First-principles data

Formula & Space group & Case & Method & Remark & Result & experiment \\
\hline
TaNbO$_{5}$ (tantalum niobium oxide) & Cm, monoclinic & - & HSE06@PBE & - & calculated band gap 4.7 eV & - \\
Na$_{2}$Zn$_{2}$SiSe & P4mm, tetragonal & ε$_{biax}$ = -1.5% in the (001) plane & PBE & - & calculated band gap 0.2 eV & - \\
Ga$_{3}$SbS$_{4}$ & I4/mmm, tetragonal & ε$_{biax}$ = -4.5% in the (001) plane & RPBE & doubtful & density of states within about 0.2 eV of the Fermi level 0.348 states/eV per atom & - \\
YGaAl$_{4}$N$_{6}$ (yttrium gallium aluminum nitride) & Cm, monoclinic & - & PBE0@PBE & - & calculated band gap 4.7 eV & - \\
FeNiB & Cm & - & PBE & - & density of states within about 0.4 eV of the Fermi level 0.764 states/eV per atom; spin polarisation near the Fermi level -33.89 %; largest spin moment on one atom 2.103 μB & - \\
rutile GeO$_{2}$ & - & under an applied pressure of 3 GPa & PBEsol+D3(BJ) & without LO-TO splitting & highest zone-center phonon 867 cm-1 & GeO2 (rutile, P42/mnm) at ambient pressure: highest zone-centre phonon 870 cm⁻¹ (single crystal, B2g, Raman) \\
intermetallic Ir$_{5}$Rh & Pmm2, orthorhombic & - & PBE & - & density of states within about 0.4 eV of the Fermi level 1.302 states/eV per atom & - \\
intermetallic Re$_{3}$Ir & I4/mmm, tetragonal & ε$_{biax}$ = +2% in the (001) plane & MACE-MPA-0 (machine-learned potential) & - & volume 15 Å³/atom & - \\